{"formula": "Mo(110) with adsorbed Si(CH3)2", "xc": "optB88-vdW//rev-vdW-DF2", "remark": "the same calculation in rev-vdW-DF2 missed its lab check", "formation energy E_f with respect to gaseous CH4, SiH4 and H2 [eV]": -0.58}
{"formula": "Rh(211) with adsorbed RhO(CH2CHCHCH2)", "xc": "RPBE//rev-vdW-DF2", "remark": "the same calculation in rev-vdW-DF2 missed its lab check", "ΔEf [Rh(s), CH4(g), H2O(g), H2(g) reference] [eV]": 4.58}
{"formula": "Ru(0001) with adsorbed Ru(PF2)2(PF3)", "xc": "optB88-vdW//rev-vdW-DF2", "remark": "the same calculation in rev-vdW-DF2 missed its lab check; a ligand is bound by another atom than usual", "ΔEf [Ru(s), HF(g), PH3(g), H2(g) reference] [eV]": -7.98}
{"formula": "an interstitial O2 molecule in amorphous InGaZnO4", "case": "at a site beside a void where it rests at charge 0 as a triplet O2 molecule, with O bonded to In at 2.62 Å, and O bonded to no metal, Fermi level at the conduction band minimum, against O2 gas", "xc": "HSE06 (relaxed in HSE06)", "remark": "a learned potential made the glass; not checked against measurements, and a related check on crystals missed; without dispersion; one site in one model; includes a lasting rearrangement of the glass", "energy required to form the defect in charge state -2 [eV]": -0.68}